First-principles data

CoPd₂Ni₅ (space group Cmmm, #65) by DFT-PBEsol -> DOS near E_F (about ±0.2 eV) 1.399 states/eV per atom, electron spin polarization in an energy window around E_F -76.07 %, maximum site-projected spin moment 1.825 Bohr magnetons
Cu₂Co₃PtAl₂ (space group Pmmm, #47) by DFT-PBEsol (remark: doubtful: it relaxed to a cell whose proportions differ from the given one's by over 8%) -> DOS near E_F (about ±0.2 eV) 0.820 states/eV per atom, electron spin polarization in an energy window around E_F -56.20 %, maximum site-projected spin moment 1.468 Bohr magnetons
gamma-MoC (space group P6̄m2, #187), under biaxial strain of +1.5% in the (0001) plane, other dimensions fixed by HISS -> DOS near E_F (about ±0.2 eV) 0.150 states/eV per atom
Hf2FeIr3 (space group Cmmm), +0.75% uniaxial strain along [001] by DFT-HSE06 -> DOS near E_F (about ±0.2 eV) 0.328 states/eV per atom, electron spin polarization in an energy window around E_F -29.98 %, maximum site-projected spin moment 3.148 Bohr magnetons
MoTaNb₂W₄ (space group C2/m, #12) by DFT-r2SCAN -> DOS near E_F (about ±0.2 eV) 0.474 states/eV per atom
Nb₄InGaC₂ (space group P6̄m2, #187) by v2-sregTM -> DOS near E_F (about ±0.2 eV) 0.440 states/eV per atom
Ag₆In₂SnSb (space group P6̄m2, #187) by GAM -> DOS near E_F (about ±0.2 eV) 0.387 states/eV per atom
TaN (space group P6̄2m, #189), sheared by +3.6% between the [11̄00] and [112̄0] axes by DFT-r2SCAN -> DOS near E_F (about ±0.2 eV) 0.089 states/eV per atom, strain energy per atom 7.841 meV per atom, shear component of the stress tensor 6.099 GPa
VFe3 (space group I4/mmm) by AM05+SOC (remark: doubtful) -> DOS near E_F (about ±0.2 eV) 0.771 states/eV per atom, maximum site-projected spin moment 2.294 Bohr magnetons, maximum absolute site-resolved orbital moment m_orb 0.062 Bohr magnetons
ZrCoZn₅ (space group P4/mmm, #123), (001) in-plane biaxial strain of -2.4% by DFT-PBEsol -> DOS near E_F (about ±0.2 eV) 0.706 states/eV per atom, strain energy per atom 4.382 meV per atom, average in-plane stress (tensile positive) -1.911 GPa
Cr₅Ir (space group P4/mmm, #123), pressure: 8 GPa by DFT-PBEsol (remark: doubtful: the average over energy may be far from the value at the Fermi level itself, and can even change the other way) -> DOS near E_F (about ±0.2 eV) 1.007 states/eV per atom
Sc₄CoAg₂Ga (space group R3̄m, #166), at the lattice parameters of Sc₄CoCu₂Ga by DFT-PBEsol -> DOS near E_F (about ±0.2 eV) 0.654 states/eV per atom